First-principles data

Within HSE06, neutral molybdenum on the silver site (Mo_Ag) in AgMo7 (C2/m, No. 12) (32-atom supercell) is found to have an electronic density of states near the Fermi level (within about 0.4 eV) of 0.489 states/eV per atom.

A (11-20)-oriented surface of Zn3MgSSe3 (P3m1, No. 156) (t_film = 7.9 Å) was studied in PET-MAD-S 1.6 (machine-learned potential), where its surface energy equals 0.40 J/m^2.

A (111)-oriented surface of In2Sc6N (Fm-3m, No. 225) (t_film = 20.6 Å) was studied in r2SCAN, where its vacuum work function equals 3.91 eV.

A thin (100)-oriented layer of AlGa2Ta (t_film ≈ 11 Å, surface ∥ parent {110}_tet) was studied in HSE06, where its vacuum work function equals 4.30 eV.

Within LDA, the (110) surface of post-perovskite MgGeO3 (Cmcm) (5.4 Å film) is found to have an ionisation energy of 6.03 eV.

Co2AsO4Cl (P2_1/m, No. 11) was studied in r2SCAN, where its unit-cell edge length a equals 4.946 Å, its cell parameter along the b axis equals 6.637 Å and its lattice parameter c equals 6.781 Å.

Al3AgNi2 (P4/mmm, No. 123) was studied in rev-vdW-DF2, where its electronic density of states near the Fermi level (within about 0.2 eV) equals 0.311 states/eV per atom.

Within HSE06, BiScO4 (P2/c, No. 13) is found to have an enthalpy of formation of -1.98 eV per atom.